Crystal	Symmetry	System	Functional	Remark	Result
conversion of one Mo(C₆H₆)₂(g) with 12 O₂(g) to Mo(s), releasing 12 CO₂(g) and 6 H₂(g)	-	-	ωB97M(2) with measured sublimation enthalpies	the same calculation in ωB97M-V missed its lab check	ΔrH(298 K) -51.08 eV
the reaction Rh(EtCp)(chd)* → Rh(EtCp)* + chd* on Rh(111) precovered with 7.6 O per nm²	-	1.57 nm² cell, chd: 1,3-cyclohexadiene	harmonic transition-state theory on optB88-vdW//rev-vdW-DF2	the same calculation in rev-vdW-DF2 missed its lab check on clean surfaces' barriers; the layer has a lower arrangement that the search missed; counts from the reactant's rearranged layer; the top may be too high, as its layer is in a higher form than the reactant's; the search may have missed a lower arrangement of the layer; any barrier to entering the layer is left out; DFT didn't follow the whole path; may be too fast, as any rise to the separated fragments isn't counted	log10 γ (reaction probability per gas-phase collision with the surface, no blocking by the layer, 300 °C) -0.1
strontium difluoride	Fm3̄m	brittle cleavage parallel to the (111) crystallographic plane, fluorite-type structure, cut between atomic planes 1.67 Å apart, with F outermost on both sides	DFT (r2SCAN)	on a k-mesh that may miss the band edges	computed electronic band gap (cleaved without relaxation, surfaces far apart) 7.26 eV
a shorted capacitor of tetragonal (P4mm) PbTiO3 (001) between RuO2-ended SrRuO3(001) electrodes	-	17 cation planes thick, ending in PbO, cubic perovskite SrRuO3 strained to fit the film, abrupt single-domain model, with La in place of all the outermost cations at its top interface, polarized away from the top interface, at the interface that the polarization points toward	r²SCAN+rVV10	not checked against measurements	O(film)–Ru(electrode) contacts per unit interface area 6.6 per nm²; shortest contact distance between film O and electrode Ru atoms 2.13 Å; mean interfacial bond length between film O and electrode Ru 2.13 Å; Pb(film)–O(electrode) contacts per unit interface area 26.6 per nm²; shortest contact distance between film Pb and electrode O atoms 2.53 Å; mean interfacial bond length between film Pb and electrode O 2.53 Å
amorphous In-Zn oxide (In:Zn = 2:1)	-	O atom (neighbours In at 2.21 Å (which has 5 O), In at 2.29 Å (5 O), In at 2.31 Å (5 O), In at 2.39 Å (5 O); 1.84 Å from the defect) at an O vacancy (charge +2; the missing O was bonded to 4 In and 1 Zn; nearest metals In at 2.3 Å, In at 2.3 Å, Zn at 2.4 Å, In at 2.4 Å and In at 2.5 Å), 1 eV broadening, energy scale calibrated to ZnO's measured peak	r²SCAN with a full core hole	not checked against measurements; a learned potential made the glass	O K-edge absorption intensity at the top of peak 1 of 3 (as a cross section) 1.11 Mb; X-ray absorption cross-section σ at the 2nd of 3 O K-edge peaks 0.78 Mb; photoabsorption cross-section σ at the 3rd of 3 O K-edge peaks 0.36 Mb
surface reaction Si₃H₈* → SiH₃SiH₂SiH₂* + H* on the silicon-terminated (111) face of C54-phase TiSi₂ at an initial N(CH₃)₂ coverage of 3.7 per nm²	-	1.36 nm² cell	harmonic transition-state theory on r²SCAN+rVV10//rev-vdW-DF2	the same calculation in rev-vdW-DF2 missed its lab check on clean surfaces' barriers; the surface itself rearranges; the layer rearranges into a higher form than its reference, and a lower one may exist; any barrier to entering the layer is left out	log10 γ (reaction probability per gas-phase collision with the surface, no blocking by the layer, 300 °C) -10.7
dissociation of adsorbed Al(CH₃CH(CH₂)CH₃)3Cl into adsorbed Al(CH₃CH(CH₂)CH₃)2Cl and adsorbed CH₃CH(CH₂)CH₃ on Al-terminated D0₂₃-ZrAl₃(110)	-	-	rev-vdW-DF2	the barrier may be too low, as DFT didn't follow the whole path	r(Al···C) of the scissile bond in the transition structure 4.77 Å; imaginary frequency of the transition state (magnitude, rigid slab) 37 cm^-1; net atomic Bader charges summed over the adsorbate in the transition state -0.97 e; ΔZPE‡ (forward) -0.03 eV
zirconium disilicide	Cmcm	interstitial Rh atom (Rhᵢ)	RPBE on r²SCAN geometries	not checked against measurements	dissolution energy of Rh, referenced to bulk Rh -1.17 eV
HfAl₃	I4/mmm	freestanding 2.88-nm-thick (001)-oriented thin film, D022 structure, 13 atomic layers, both faces Al-terminated, 300 K, current along [010], by projection on atomic spheres	DFT (r2SCAN)	-	fraction of the ballistic conductance carried by layer 1 from the top (Al) 4.8 %; layer-resolved ballistic conductance fraction (layer 2 from the top, mixed Al–Hf plane) 13.1 %; fraction of the ballistic conductance carried by layer 3 from the top (Al) 2.2 %; layer-resolved ballistic conductance fraction (layer 4 from the top, mixed Al–Hf plane) 13.1 %; fraction of the ballistic conductance carried by layer 5 from the top (Al) 2.5 %; layer-resolved ballistic conductance fraction (layer 6 from the top, mixed Al–Hf plane) 13.1 %
amorphous In-Ga-Zn-O (In:Ga:Zn = 1:3:6)	-	Ga atom (bonded to 4 O; 3.00 Å from the defect) at interstitial H (charge -1; as a hydroxyl; nearest metals Zn at 2.6 Å, Zn at 2.7 Å, Zn at 2.9 Å, Ga at 3.0 Å and In at 3.2 Å)	DFT (r2SCAN)	such values missed their lab check; a learned potential made the glass; it may ionize in a larger cell; metals trap two of the electrons, and in HSE06 such forms are almost never as stable as charge +1	⁷¹Ga QCC (C_Q) 17.9 MHz; EFG tensor asymmetry 0.58
AlN(0001) with a 3:4 ratio of adsorbed F to top-layer Al	-	C atom (bonded to H and 2 C; C-C 1.39 Å) of intact adsorbed aniline, coverage 1.00 per nm²	r²SCAN+rVV10	the slab has an unscreened polarization field; a bond of the surface opens	C–H bond length 1.08 Å; z − z(top heavy atom of the adsorbate-free surface) 1.6 Å
IrO2	P42/mnm	interstitial He, most stable site, He next to 6 O and 2 Ir	DFT (r2SCAN)	rough, from a coarse k-mesh	relaxation volume ΔV_rel 1.9 Å3
cubic yttrium(III) oxide	-	Al–H defect pair (Al(Y)–Hᵢ), charge +2, spin 1/2, on the Y site with 6 O at a mean 2.28 Å, about C1 symmetry, nucleus: O with 4 Y at 2.23 to 2.38 Å, 2.75 Å from the atom with the most spin	hybrid DFT (HSE06)	-	isotropic hyperfine parameter a for ¹⁷O -14.4 MHz; uniaxial hyperfine constant b of the oxygen-17 nucleus (A∥ = a + 2b) -12.7 MHz; net spin within the atom's Voronoi cell 0.072 electrons; s-projected spin magnetization within the atom's PAW sphere 0.002 electrons; p-projected spin magnetization within the atom's PAW sphere 0.067 electrons
bare rutile GeO2(110)	-	etch step *GeCl2 + HCl(g) → *GeCl2-Cl + H (on 1 O) (HCl splitting its H-Cl bond; once the site has reacted with 2 HCl), 1.07 nm² cell	r²SCAN+rVV10	other bonds change too; sensitive to the slab's thickness	ZPE(product) − ZPE(separated reactants) 0.15 eV
Re(0001)/w-Ga₀.₆₇Sc₀.₃₃N(0001)/Re(0001) junction in short circuit	-	8 cation planes thick, ordered alloy with zigzag chains of the rarer cation, hcp Re strained to fit the film, single domain	PBEsol with a finer k-mesh on r²SCAN+rVV10 geometries	the same calculation in r2SCAN+rVV10 missed its lab check; an interface reacted; includes any change in the interface's bonding	n-type SBH difference between polarization states (away from minus toward the electrode) -0.10 eV
gas-phase dissociative electron attachment e⁻ + PtF(acac) → Pt(acac) + F⁻	-	acac: acetylacetonato	B2GP-PLYP-D3(BJ)//ωB97X-D3(BJ)	not checked against measurements	minimum energy thermochemically required for the reaction at 0 K 1.05 eV
V_O near the orthorhombic HfO₂(100)/amorphous SiO₂ interface	-	5.7 Å into the amorphous SiO2 from interface 1, at a site bonded to 2 Si, Fermi level at the VBM of orthorhombic HfO2, against O2 molecules	hybrid DFT (HSE06)	one site in one model; includes a wider rearrangement of the stack; not converged with the cell's size; not checked against measurements	ΔEf, charge state -1 10.98 eV; ΔEf, charge state -2 15.92 eV
Q³ α-cristobalite SiO₂(101) surface (4.9 SiOH nm⁻²)	-	band of the O-H stretch of weakly hydrogen-bonded OH bonded to Hf and Si (one mode per cell) at the reacting site after the step O-HfCl3* + H2Se → O-HfCl2(SeH)* + HCl (earlier: HfCl4 binds at O-H and loses Cl as HCl), 1.6 nm² cell	r²SCAN+rVV10	not checked against measurements; the product may have lower forms	IR intensity per cell with the field normal to the surface 0.3 km/mol
gaseous Fe(acac)2	-	name: bis(acetylacetonato)iron	G0W0@ωB97X-D3(BJ)//ωB97X-D3(BJ)	not checked against measurements	ionization energy of occupied level 37, counted from the highest, degenerate levels grouped 23.8 eV; ionization energy of occupied level 38, counted from the highest, degenerate levels grouped 24.5 eV; ionization energy of occupied level 39, counted from the highest, degenerate levels grouped 31.3 eV
amorphous HfAl₂O₅ with one added Ti atom	-	charge +3, mean over cells' lowest sites	DFT (r2SCAN)	this method missed its lab check; a learned potential made the glass	distance from Ti to its nearest neighbor 1.92 Å
sinoite (disilicon dinitride oxide)	-	interstitial Be atom (Beᵢ), in the lowest form on its migration path	hybrid DFT (HSE06)	a rival form or path lies close; not checked against measurements	defect relaxation volume in charge state +2 at EF = E_VBM -3.0 Å3; ΔV_rel (q = +2, EF = EC) 15.5 Å3
bare rutile SnO2(110)	-	ordered monolayer of the phosphonic acid C12H11O3P (R-PO(OH)2 → RPO3H* + H*, R = biphenyl-4-yl, H* on a surface anion), 3.11 molecules per nm², 2 per cell	rev-vdW-DF2	this kind of calculation missed its lab check; sensitive to the slab's thickness; a proton has passed between the heads, so the equation gives their average form	monolayer thickness (top atom of the uncoated surface to top atom of the molecules, excluding H) 8.4 Å
amorphous In-Zn oxide (In:Zn = 1:5)	-	Zn atom (bonded to 4 O; 2.80 Å from the defect) at an O vacancy holding two H (charge 0; as two H on metals; the missing O was bonded to 2 In and 2 Zn; nearest metals Zn at 2.1 Å, Zn at 2.1 Å, In at 2.2 Å, In at 2.8 Å and Zn at 3.2 Å)	LAK on r²SCAN geometries	such values missed their lab check; a learned potential made the glass	QCC C_Q for Zn-67 22.6 MHz
otherwise clean GaP(110) surface	-	reaction C2H5* + H* → C2H6(g) (recombinative desorption) at two top atoms that face each other across a trough (Ga-C2H5 and P-H), 1.25 nm² cell	HSE06-D3(BJ)//r²SCAN+rVV10	its k-points omit Γ, so the gap may be too wide	computed HOMO–LUMO gap of the thin slab before reaction (including surface states) 2.23 eV; top of the slab's occupied states referenced to vacuum before the step -5.80 eV; position of the initial slab's lowest empty electronic state relative to E_vac -3.57 eV; computed thin-slab band gap with surface states for the activated complex 2.25 eV; computed thin-slab Eg including surface states after reaction and desorption of any gaseous byproduct 2.34 eV; vacuum-referenced highest occupied level of the reacted slab once any volatile product has desorbed -6.03 eV
amorphous In-Ga-Zn oxide (In:Ga:Zn = 5:1:3)	-	Zn atom (neighbours O at 1.97, 2.04, 2.07 and 2.16 Å; H at 1.73 Å; nearest metal In at 2.99 Å; 1.52 Å from the defect) at an O vacancy holding one H (charge -1; as H on metal; the missing O was bonded to 1 In, 1 Ga and 1 Zn; nearest metals Zn at 1.5 Å, In at 2.1 Å, Ga at 2.5 Å, Zn at 3.3 Å and Zn at 3.4 Å)	LAK ΔSCF on r²SCAN geometries	not checked against measurements; a learned potential made the glass; it may ionize in a larger cell; metals trap two of the electrons, and in HSE06 such forms are almost never as stable as charge +1; without the cell's charged background, about 0.2 eV higher per unit of positive charge	EB(Zn 2p) − ⟨EB(Zn 2p, defect-free film)⟩ -0.54 eV
charge-compensated Y-doped tetragonal HfO₂ (P42/nmc) with Y on 6.25% of cation sites and vacancies on 1.56% of O sites	-	clamped to the polar phase's (001) plane at 0% biaxial strain, in its own lowest orientation, one quasi-random Hf30Y2O63 cell	HSE06 on r²SCAN+rVV10 geometries	not checked against measurements; the tetragonal cell is distorted, and is tetragonal only on average	highest occupied energy level vs. that of the ferroelectric Pca2_1 film, aligned on the anions -0.03 eV; anion-aligned conduction band edge, with the polar Pca21 film's conduction band edge as zero 1.11 eV
the aqueous cleavage of the Si-Ge bond of Si(GeH3)(OH)2-GeH3 (a cluster model of SiGe) by F⁻	-	no further explicit waters, etchant at 1 mol/L, associative path	ωB97M-V/SMD//B3LYP-D4	this method missed its lab check; with so few waters the barrier may be far off; ωB97M-V's barriers for Ge and SiGe are far above those from measured etch rates	gas-phase electronic component of the free-energy barrier at 25 °C -42.2 kJ/mol; continuum solvation contribution to ΔG‡ at 25 °C 48.3 kJ/mol; ZPE correction to the activation free energy at 25 °C 6.9 kJ/mol; finite-temperature enthalpy correction to the Gibbs free energy barrier (without ZPVE) at 25 °C -2.9 kJ/mol; −TΔS‡ at 25 °C 7.4 kJ/mol
reaction RuO(EtCp)* → RuO* + (EtCp)* on Ru(10-11)	-	-	optB88-vdW//rev-vdW-DF2	this method puts whole depositions too far uphill	surface reaction energy ΔE, each adsorbate in its own cell -0.15 eV
monoclinic zirconium oxide	P2₁/c	Ge–Nb defect pair (GeZr–NbZr), charge -1	DFT (r2SCAN)	-	average net Bader charge of 2 oxygen atoms at a distance of 3.0 Å from the defect centre -1.32 e; Bader partial charge q on one oxygen atom lying 3.1 Å from the defect center -1.24 e; Bader partial charge q on one oxygen atom lying 3.3 Å from the defect center -1.32 e; Bader partial charge q on one oxygen atom lying 3.8 Å from the defect center -1.28 e; average net Bader charge of 2 oxygen atoms at a distance of 3.9 Å from the defect centre -1.31 e; Bader partial charge q on one zirconium atom lying 4.3 Å from the defect center 2.66 e
Zn adatom on free-standing O-doped 1H-WSe₂ monolayer (one upper-face Se replaced by O)	-	-	HSE06+rVV10 on r²SCAN+rVV10 geometries	the same calculation in r2SCAN+rVV10 missed its lab check	−ΔE_ads at the most stable site, relative to the free atom 0.38 eV; transition-state energy for penetration relative to the free atom 3.74 eV; energy of the lowest-energy site referenced to the adatom on the pristine sheet -0.16 eV; energy difference between the penetration transition state and an adatom on the pristine sheet, positive if the transition state is higher 3.95 eV
β-Ga2O3	C2/m	W on Ga's site, charge 0, spin 3/2, on the Ga site with 6 O at a mean 2.00 Å, about Cs symmetry, nucleus: Ga with 4 O at 1.83 to 1.86 Å, 3.36 Å from the atom with the most spin, mean of 2 alike	hybrid DFT (HSE06)	the isotropic part lacks core polarization	Fermi contact term for ⁶⁹Ga 24.6 MHz; ⁶⁹Ga anisotropic hyperfine parameter b (A∥ = a + 2b) 0.88 MHz
gaseous Hf(NHtBu)(OMe)3	-	name: (tert-butylamido)trimethoxohafnium	ωB97M-V//ωB97X-D3(BJ)	not checked against measurements; the ion is at best metastable	adiabatic electron affinity EA_ad -0.68 eV; anion VDE 0.28 eV